Calculated properties

* monoanion [YF3(OH)(H2O)4]⁻ in water solution, dodecahedral ligand environment, total spin 0: B3LYP-D4/C-PCM with 12 explicit outer waters mean bond length ⟨Y–F⟩ 2.243 angstrom, mean Y–O(hydroxo) distance 2.267 angstrom, mean Y–O(H2O) bond length 2.540 angstrom, no. of H-bonds donated to outer H₂O 6, number of solute–outer water hydrogen bonds with the solute as acceptor 11